First-principles data

BaIrGe2 in R-3m | r²SCAN | density of electronic states g(E) within roughly 0.2 eV on either side of the Fermi level 0.599 states/eV per atom | mean Fermi velocity ⟨vF⟩ 4.336 10⁵ m/s
monoclinic SnPbGe3Si3 in Pm, monoclinic | GGA-PBEsol | lowest q = 0 optical phonon frequency ν_opt (minus sign if imaginary) 35.70 cm⁻¹